DFT results

hybrid DFT (HSE06) run on Hf2Tm2O7 (space group Ama2, orthorhombic) finished: V/N = 13 Å³/atom
DFT (r2SCAN) run on Ni4TiAs2 (space group P42/mnm, tetragonal) finished: V/N = 13 Å³/atom
DFT (r2SCAN) run on Ag2Ru2Zr3 (space group I4/mmm, tetragonal) finished: V/N = 18 Å³/atom
r2SCAN+rVV10 run on Ag5YTe4 (space group P-1, triclinic) finished: V/N = 26 Å³/atom